DFT results

PBE predicts that the neutral Ga vacancy (V_Ga) (4-fold site) in Mg₂Ga₃AlO₈ (Cm) (28-site supercell, all Δμ = 0 relative to the elemental phases) has a defect formation enthalpy ΔHf of 8.46 eV.
PBEsol predicts that gamma-TiCu (100) (7.8 Å thin film) has a work function φ of 3.61 eV.